Task: estimate the PBEsol result for Nb substituting for Zn in ZnTe (F-43m) (1 in 16).
Answer: ΔE$_{sub}$ 3.00 eV

Q: What does PBEsol give for a Zr dopant on a Ta site (ZrTa) in Ta$_{2}$O$_{5}$ (#65) (substitution level 1/8)?
A: The ΔE$_{sub}$ is 0.73 eV.

Task: estimate the PBEsol result for a Bi dopant on a Pt site (BiPt) in PtSbTe (#198) (substitution level 1/8).
Answer: ΔE$_{sub}$ 2.18 eV

Q: What does HSE06+D3(BJ) give for a Te dopant on a Se site (TeSe) (site 6 of 7) in Ti$_{2}$Pt$_{2}$SSe$_{7}$ (#156) (substitution level 1/21)?
A: The ΔE$_{sub}$ is 0.67 eV.